Simulation summary

HgCdSeTe (space group P3m1, no. 156), (11-20) surface, 9.1 Å film by PET-MAD-S 1.6 (machine-learned potential) => γ<sub>surf</sub> 0.2 J/m²
YNi2Ge2 (space group I4/mmm), (100) surface, 8.1 Å film by DFT-PBE => γ<sub>surf</sub> 1.5 J/m²
Co<sub>2</sub>Ru (space group P-3m1, no. 164), (0001) surface, 18.7 Å film by DFT-PBE => γ<sub>surf</sub> 2.3 J/m²
ZnHgCdTe<sub>3</sub> (space group P3m1, no. 156), (11-20) surface, 4.5 Å film by PBE+D3(BJ) (remark: doubtful: it includes the strain energy of another functional's geometry) => γ<sub>surf</sub> 0.3 J/m²
hcp Mn (space group P6<sub>3</sub>/mmc, no. 194), (0001) surface, 4.0 Å film by DFT (LDA) (remark: doubtful) => γ<sub>surf</sub> 3.4 J/m²
NiTiSi<sub>2</sub> (space group Pmmn, no. 59), (001) surface, 4.8 Å film by DFT (r2SCAN) (remark: doubtful: it includes the strain energy of another functional's geometry) => γ<sub>surf</sub> 1.1 J/m²
Ga3AlP3As (space group Cm), (010) surface, 3.9 Å film by PET-OMAD-S (machine-learned potential) => γ<sub>surf</sub> 0.7 J/m²
B33 ZrNi (space group Cmcm), (010) surface, 15.0 Å film by DFT (LDA) (remark: doubtful: it includes the strain energy of another functional's geometry) => γ<sub>surf</sub> 1.9 J/m²
zinc-blende CoN, (110) surface, 7.5 Å film by DFT-PBE => γ<sub>surf</sub> 1.2 J/m²
cubic LaOF (space group F-43m, no. 216), (110) surface, 6.1 Å film by DFT-PBE => γ<sub>surf</sub> 0.7 J/m²
Pb<sub>6</sub>S<sub>3</sub>Se<sub>2</sub>Te (space group C2/m, no. 12), (100) surface, 12.8 Å film by PET-MAD-S 1.6 (machine-learned potential) => γ<sub>surf</sub> 0.3 J/m²
ordered Ga<sub>0.2</sub>Al<sub>0.8</sub>Sb (space group Imm2, no. 44), (100) surface, 6.5 Å film by DFT (r2SCAN) => γ<sub>surf</sub> 0.7 J/m²
NiPdGe<sub>2</sub> (space group Pmn2<sub>1</sub>, no. 31), (100) surface, 7.0 Å film by PET-OMat-S (machine-learned potential) => γ<sub>surf</sub> 1.1 J/m²
CeFeCoGe2 (space group I-4m2), (100) surface, 6.0 Å film by MACE-MPA-0 (machine-learned potential) => γ<sub>surf</sub> 1.5 J/m²
ordered Sr<sub>0.5</sub>Ca<sub>0.5</sub>H<sub>2</sub> (space group Pmn2<sub>1</sub>, no. 31), (100) surface, 5.6 Å film by optB88-vdW (remark: doubtful: it includes the strain energy of another functional's geometry) => γ<sub>surf</sub> 0.8 J/m²
Mo<sub>5</sub>As<sub>4</sub> (space group I4/m, no. 87), (110) surface, 6.8 Å film by DFT (r2SCAN) (remark: doubtful: it includes the strain energy of another functional's geometry) => γ<sub>surf</sub> 1.2 J/m²